Computed values

compound  symmetry  functional  result
CuPtCo  P4/nmm  DFT (PBEsol)  second-order elastic constant C13 188.0 GPa; second-order elastic constant C33 259.1 GPa; second-order elastic constant C44 129.6 GPa; maximum site-projected spin moment 1.801 μ_B; νH 0.316; vL (polycrystal) 4.958 km s⁻¹
CdRb2F4  I4/mmm  DFT (PBEsol)  second-order elastic constant C13 25.94 GPa; second-order elastic constant C33 73.95 GPa; second-order elastic constant C44 12.51 GPa; νH 0.323; vL (polycrystal) 3.780 km s⁻¹; isotropic aggregate VS 1.932 km s⁻¹